chalcocyanite (copper sulphate) | r2SCAN+rVV10 | ΔHf -1.3 eV atom⁻¹ [measured: formation enthalpy -771.4 kJ/mol (orthorhombic)]
ScCo2Ge (Fm-3m) | r2SCAN meta-GGA | atomic volume 13 Å3/atom
Sc₂MoSi₂ (C2/m, no. 12) | r2SCAN meta-GGA | atomic volume 18 Å3/atom
Li2Cr2O7 (P-1), (001) surface | r2SCAN+rVV10 | VBM depth below vacuum (semi-local functional) 8.45 eV | electron affinity at the semilocal level 5.84 eV
LaRh2P (Cmcm) | r2SCAN meta-GGA | crystal density 8.52 g/cm³ | energy above the convex hull of competing phases -16 meV per atom | crystal binding energy relative to isolated atoms 5.71 eV atom⁻¹ | Fermi-level density of states 0.46 per eV per atom
Ti₁₂SiN₁₆ (I4̄3m, no. 217), face: (1 0 0) | r2SCAN meta-GGA | mean specific surface energy of the Wulff polyhedron 1.33 J/m2 | equilibrium crystal shape (ECS) flatness 1 | elongation of the crystal's equilibrium form 1 | 5 nm particle formation energy -1.591 eV atom⁻¹
δ-molybdenum mononitride(101̄0) surface (P6₃mc, no. 186) | GGA-PBEsol | surface energy 2.3 J/m2
Cs₃ZnF₅ (I4/mcm, no. 140) | HSE06 hybrid DFT | calculated minimum direct band gap 6.48 eV
Mg7Zn3Ni5O15 (I4mm) | HSE06 hybrid DFT | atomic volume 9 Å3/atom
La₃Sb₂N (Pnma, no. 62) | r2SCAN+rVV10 | crystal density 6.13 g/cm³ | energy above the convex hull of competing phases 38 meV per atom | crystal binding energy relative to isolated atoms 5.39 eV atom⁻¹
Mg₈SbP₃N₁₂(010) surface (Cm, no. 8) | DD-RSH-CAM, as a correction to r2SCAN+rVV10 (remark: a learned potential puts a cut that couldn't be used 0.27 J/m² lower) | ionisation potential of the most stable crystal face calculated with DD-RSH-CAM 5.15 eV | DD-RSH-CAM electron affinity 0.32 eV
Cu₁₇S₈(100) surface (P2, no. 3) | r2SCAN meta-GGA | surface energy 0.3 J/m2
Bi3SeBr7 (P3m1) | r2SCAN meta-GGA | net magnetization 0.0 μB per atom
V3WRe5Al (I4/mmm) | DFT-LDA | crystal density 15.68 g/cm³ | energy above the convex hull of competing phases 26 meV per atom | Fermi-level density of states 0.45 per eV per atom
Sn₃SiO₅ (Cc, no. 9) | r2SCAN meta-GGA | atomic volume 17 Å3/atom
YPaO₄ (Fd3̄m, no. 227) | HSE06 hybrid DFT | calculated band-gap energy 4.5 eV